Crystal & System & Method & Remark & Result \\
\hline
Ge dangling bond with three Ge back-bonds in the near-interface region of Ge(001) covered by Al2O3 & 0.7 Å into the Ge from interface 1, the upper (001) face of Ge against Al2O3, total charge 0, reaction: Ge• + NH3 → Ge-NH2 + H & LC-ωPBE & one path at one site in one model; the bonds that change differ from those named; the released atom ends up bonded, not free; a carrier stays in the bands, so the reacting atoms have another charge; not checked against measurements & forward barrier 1.17 eV; reverse barrier 1.60 eV; reaction energy (final less initial state) -0.43 eV \\
missing O atom near the interface of SiO2 with 4H-SiC(11-20) & 3.2 Å into the amorphous SiO2 from interface 1, total charge 0, reaction: Si-Si + H2 → Si-H + H-Si & hybrid DFT (HSE06) & one path at one site in one model; may include a change elsewhere in the stack; not checked against measurements & forward barrier 2.65 eV; reverse barrier 2.80 eV; reaction energy (final less initial state) -0.16 eV \\
an O vacancy near the interface of amorphous HfO2 on amorphous SiO2 & 1.3 Å into the amorphous HfO2 from interface 2, total charge +1, reaction: H in the O vacancy → the vacancy + H on a nearby anion & HISS & one path at one site in one model; not checked against measurements & forward barrier 3.11 eV; reverse barrier 0.30 eV; reaction energy (final less initial state) 2.81 eV \\
O vacancy near the interface of GeO2-on-Ge(001) (structure model 2) & 1.5 Å into the Ge from interface 1, total charge 0, reaction: Ge-Ge + H2 → Ge-H + H-Ge & hybrid DFT (HSE06) & one path at one site in one model; not checked against measurements & forward barrier 2.55 eV \\
an O vacancy near the interface of HfO2 on GaAs(110) & 0.0 Å into the GaAs from interface 1, the upper (110) face of GaAs against HfO2, total charge +1, reaction: H in the O vacancy → the vacancy + H on a nearby anion & HISS & one path at one site in one model; not checked against measurements & forward barrier 1.76 eV; reverse barrier 0.78 eV; reaction energy (final less initial state) 0.98 eV \\
regular (non-defect) O atom near the interface of an amorphous Al2O3 overlayer on SnO(001) & 3.8 Å into the amorphous Al2O3 from interface 1, total charge +1, reaction: O-H → H on another O, sought towards the channel's middle & HSE06+D3(BJ) & one path at one site in one model; not checked against measurements & forward barrier 0.24 eV; reverse barrier 2.08 eV; reaction energy (final less initial state) -1.83 eV \\
a Si dangling bond (backed by two Ge and one Si) near the interface of HfO2/SiO2 on Si0.75Ge0.25(001) strained to Si & 0.6 Å into the Si0.75Ge0.25 from interface 4, the lower (001) face of Si0.75Ge0.25 against SiO2, total charge 0, reaction: Si-F → bare Si + F in a nearby bond & DFT (r2SCAN) & one path at one site in one model; more than one step, with one saddle converged; not checked against measurements & forward barrier 2.38 eV; reverse barrier 0.65 eV \\
O vacancy near the interface of Al-doped HfO2/SiO2 on Si(001) & 2.3 Å into the amorphous SiO2 from interface 2, the first interface of SiO2 with HfO2, total charge 0, reaction: Si-Si + H2 → Si-H + H-Si & hybrid DFT (HSE06) & one path at one site in one model; an end point may not be fully relaxed; the path dips below its start; not checked against measurements & forward barrier 1.86 eV; reaction energy (final less initial state) -0.91 eV \\
Ge dangling bond with three Ge back-bonds in the near-interface region of Ge(001) covered by HfO2 & 0.7 Å into the Ge from interface 2, the lower (001) face of Ge against HfO2, total charge 0, reaction: among the atoms of Ge• + HCl, a step that breaks Ge-Ge, Hf-O and O-H and forms Ge-H and Hf-Cl & RPBE & one path at one site in one model; a more direct path may be much lower; the start was held apart, and is no minimum; more than one step, with one saddle converged; not checked against measurements & forward barrier 2.00 eV \\
Si DB backed by three N atoms near the interface of Si3N4 with the polar faces of Al0.25Ga0.75N & 1.0 Å into the amorphous Si3N4 from interface 2, the N face, (000-1), of Al0.25Ga0.75N against Si3N4, total charge 0, reaction: Si-H + H2O → Si-OH + H2 & RPBE & one path at one site in one model; not checked against measurements & forward barrier 1.59 eV; reverse barrier 1.32 eV; reaction energy (final less initial state) 0.27 eV \\
near-interface oxygen vacancy in the Al2O3/As-terminated In0.5Ga0.5As(001) stack & 2.8 Å into the amorphous Al2O3 from interface 1, the upper As-terminated (001) face of In0.5Ga0.5As against Al2O3, total charge 0, reaction: the O vacancy + H2 → 2 H on its cations & RPBE & one path at one site in one model; not checked against measurements & forward barrier 0.97 eV; reverse barrier 1.51 eV; reaction energy (final less initial state) -0.54 eV \\
dangling bond of Si3≡C• type near the Al2O3/4H-SiC(0001) interface & 0.9 Å into the 4H-SiC from interface 2, the C face, (000-1), of 4H-SiC against Al2O3, total charge 0, reaction: C-H → bare C + H on a nearby anion & DFT (r2SCAN) & one path at one site in one model; a higher saddle may be missing; the same calculation in HSE06 missed its lab check & forward barrier 3.90 eV; reverse barrier 0.85 eV \\
a Si dangling bond (backed by two Si and one O) near the interface of HfO2 on Si(001) & 0.4 Å into the Si from interface 1, the upper (001) face of Si against HfO2, total charge 0, reaction: Si• + H2O → Si-OH + H & RPBE & one path at one site in one model; the released atom ends up bonded, not free; HSE06 and r2SCAN have different tops; not checked against measurements & forward barrier 1.10 eV; reverse barrier 1.47 eV \\
gallium dangling bond back-bonded to three nitrogen atoms near the interface of SiO2 with the (1-100) surface of GaN & 0.7 Å into the GaN from interface 2, total charge +1, reaction: Ga-H + H on an anion → bare Ga + H2 & HISS & one path at one site in one model; the reactants have a lower arrangement; not checked against measurements & forward barrier 0.11 eV; reaction energy (final less initial state) -0.25 eV \\
non-defect O atom near the interface of a-InGaZnO4 with an a-HfO2 overlayer & 5.6 Å into the amorphous HfO2 from interface 2, total charge +1, reaction: O-H → H on another O, sought towards the channel's middle & DFT (r2SCAN) & one path at one site in one model; not checked against measurements & forward barrier 1.11 eV; reverse barrier 1.53 eV; reaction energy (final less initial state) -0.43 eV \\
non-defective Si-O bond near the SiO2-on-Si0.75Ge0.25(001) interface (Si0.75Ge0.25 strained to Si) & 0.8 Å into the amorphous SiO2 from interface 1, total charge 0, reaction: Si-O + NH3 → Si-NH2 + H-O & RPBE & one path at one site in one model; may include a change elsewhere in the stack; not checked against measurements & forward barrier 2.23 eV; reverse barrier 0.32 eV; reaction energy (final less initial state) 1.91 eV \\